First-principles data

At the r²SCAN + spin-orbit coupling level, N2TeSe2 (C2/m) shows an energy separation of the spin-split valence bands of 0.00 meV, a spin-splitting coefficient αVB of 0.00 eV Å, a conduction-band spin splitting of 0.00 meV and a SOC-induced spin-splitting parameter α (conduction band) of 0.00 eV Å.